DFT results

- MgZn2Te3 (Imm2, orthorhombic), +3% biaxial strain in (001), no Poisson relaxation: DFT (r2SCAN) average distance from each atom to its closest neighbor 2.719 Å, shortest Mg–neighbor distance in the first coordination shell 2.822 Å, maximum first-shell bond length around magnesium 2.860 Å
- In2AlN3 (Cmc2_1, orthorhombic): PET-OMat-S+D3(BJ) (machine-learned potential) heat of formation -0.54 eV atom⁻¹
- HfSi2GeO8 (P-1, triclinic): mBJ CBM effective mass 0.49 m₀
- TiSiO4 (Cmmm), +1.6% uniaxial strain along [100]: rigid-ion Morse (force field) elastic strain energy 2.357 meV atom⁻¹, uniaxial stress (+ tensile, − compressive) 4.916 GPa